gas-phase reaction Ti(tBu)Cl3 → TiCl3 + tBu | a collision-limit estimate on ωB97M(2)//PBE0-D3(BJ) (remark: not checked against measurements) | maximum possible log10 k∞ at 200 °C, k∞ in s⁻¹ -2.5 | maximum possible log10 k∞ at 300 °C, k∞ in s⁻¹ 1.3 | maximum possible log10 k∞ at 400 °C, k∞ in s⁻¹ 4.0